{"compound": "Ru3Ir2Co5", "space_group": "#156", "method": "SevenNet-0 (machine-learned potential)", "energy of formation [eV/atom]": 0.11}
{"compound": "IrCuZnGa", "system": "thin film exposing the (100) face, approximately 10 Å thick, with Au on the outermost Cu sites", "method": "DFT (PBEsol)", "remark": "doubtful", "density of states within about 0.2 eV of the Fermi level [states/eV per atom]": 0.417}